At the HSE06 ΔSCF on r²SCAN+rVV10 geometries level, a surface Al atom (bonded to 3 N, and to Cl of the adsorbate; 1.7 Å below the adsorbate-free surface's top heavy atom) beside reacted SiMe3Cl (split into C3H9Si (on F) and Cl (on Al)) on AlN(0001), with three F for every four top Al atoms (coverage 1.00 per nm²) (remark: its lab check passed, but had no case like this; the slab has an unscreened polarization field; the slab's own field lowers the top's lines by roughly 0.55 eV against the substrate's; other products may be lower) shows an Al 2p3/2 binding energy shift relative to the substrate peak of -0.10 eV.
According to r²SCAN ΔSCF on r²SCAN+rVV10 geometries, an Al atom (bonded to 3 O and Al of the surface) of the adsorbed product of the step O-H* + (O)2AlEt* → (O)3Al* + C2H6 (earlier: AlEt3 monomer binds at O-H and loses Et as C2H6, then the grafted group loses Et as C2H6 to another O-H) on surface-hydroxylated (0001) α-Al2O3 (areal density of bridging OH = 15.3 nm⁻²) (coverage 0.73 per nm²) (remark: not checked against measurements; the product may have lower forms) has an Al 2p3/2 core-level shift relative to Al bonded to 3 C in gas-phase AlEt3 of -1.47 eV, an initial-state part of the Al 2p3/2 shift (relative to Al bonded to 3 C in gaseous AlEt3) of -0.75 eV and a final-state (screening) part of the Al 2p3/2 shift (relative to Al bonded to 3 C in gaseous AlEt3) of -0.72 eV.